First-principles data

At the DD-RSH-CAM level, an interstitial Co atom in InAl3P4 in P-43m, #215 (chemically ordered alloy) (remark: this charge state isn't settled) shows a distance from the Co atom to its nearest neighbour, P (charge +2) of 2.38 Å, a distance from the Co atom to its nearest neighbour, P (charge +1) of 2.38 Å and a distance from the Co atom to its nearest neighbour, P (charge 0) of 2.31 Å.